Zn5Cu4 (I4/mmm), at 8 GPa / r2SCAN / lattice parameter a: 7.970 angstrom / c-axis lattice parameter: 3.388 angstrom / D_calc: 8.968 g/cm^3 / nearest-neighbor distance averaged over all atoms: 2.511 angstrom / minimum distance from Cu to its nearest neighbors: 2.508 angstrom / longest Cu–X distance (X = first-shell neighbor): 2.661 angstrom
CuSn2 (Fm-3m), at the lattice parameters of IrSn2 / r2SCAN / nearest-neighbor distance averaged over all atoms: 2.758 angstrom / ⟨d_NN⟩ (Cu site, 8-fold coordination): 2.758 angstrom
ordered Mo0.75W0.25N (P-6m2) / r2SCAN / ΔE_f: -0.36 eV atom⁻¹
TaWMo4 (Cmmm) / vdW-DF2 / average DOS within approximately ±0.2 eV of the Fermi level: 0.515 states/eV per atom
Mn2FeSi (F-43m) / HSE06 (remark: not the ground state) / average DOS within approximately ±0.2 eV of the Fermi level: 0.500 states/eV per atom / spin polarization around the Fermi energy: -58.88 % / highest spin moment of any atom: 4.099 μB
GaBNAs (P-6m2), -1% equibiaxial strain in (0001) / HSE06+D3(BJ) / calculated smallest direct gap: 0.603 eV
TiVS4 (P2/m) / LDA / highest spin moment of any atom: 0.000 μB / spin polarization around the Fermi energy: 15.50 %
RbNaSe (P4/nmm) / HSE06 / calculated band gap E_g: 2.89 eV